Calculated properties

DFT-PBE gives a Ge_In center in InScN2 [R-3m, rhombohedral] (biaxial ε_∥ = -2% in (0001) ({111} in cubic indices), 1/7 substitution) (remark: doubtful: it includes the strain energy of another functional's geometry) a substitution energy of 1.0 eV.
DFT (LDA) predicts that Ge substituting for Sb (site 1 of 2) in Bi2Sb2STe5 [Cm] (1 in 6) (remark: doubtful: it includes the strain energy of another functional's geometry) has a substitution energy of 0.4 eV.
DFT-PBEsol gives a Te_Se center in TiZrCSe [R3m, rhombohedral] (site fraction 1/7) a substitution energy of 1.6 eV.
DFT-PBE predicts that an In_Mo center in a sheet of molybdenum(IV) sulfide (site fraction 1/12) (remark: doubtful: it includes the strain energy of another functional's geometry) has a substitution energy of 5.2 eV.
DFT-PBEsol predicts that an Au_Ru center in AlCoRuTa [P4mm, tetragonal] (site fraction 1/8) has a substitution energy of 1.4 eV.
DFT (LDA) gives a Pb_In center (site 3 of 3) in In3ScO6 [R3, rhombohedral] (site fraction 1/12) a substitution energy of 2.3 eV.
DFT-PBEsol predicts that S substituting for N in MgGeN2 [R-3m] (1 in 14) (remark: doubtful) has a substitution energy of 2.7 eV.
DFT-PBEsol gives Bi substituting for Ge (next to 6 Li) in Li2SrHfGe2 [P-62m] (1 in 12) a substitution energy of -0.2 eV.
PBEsol+D3(BJ) gives a Ga_Si center (site 2 of 2) in coesite (silicon dioxide) (site fraction 1/8) (remark: doubtful: it includes the strain energy of another functional's geometry) a substitution energy of 5.7 eV.
DFT-PBE gives a Mg_Zn center in Ga2ZnTi [P4/mmm, tetragonal] (site fraction 1/8) a substitution energy of 0.3 eV.
DFT (LDA) predicts that a Cd_Na center in ScNaO2 [R-3m, rhombohedral] (biaxial ε_∥ = +4.5% on (0001), doping level 1/7) (remark: doubtful: it includes the strain energy of another functional's geometry) has a substitution energy of 3.2 eV.
DFT (r2SCAN) predicts that a Cu_Mg center (site 2 of 2) in Mg3CdO4 [P-4m2, tetragonal] (site fraction 1/12) has a substitution energy of 4.9 eV.